First-principles data

bare (110) face of Al, recoil ejection of Al from the surface, single trajectory, 4.102 eV recoil of the topmost Al atom along the outward surface normal, 7 Al–Al bonds to the substrate, cell area 0.90 nm², T = 0 K / r2SCAN molecular dynamics / height of the Al atom above its initial position at 92.94 fs: 3.54 Å / height of the Al atom above its initial position at 116.28 fs: 4.03 Å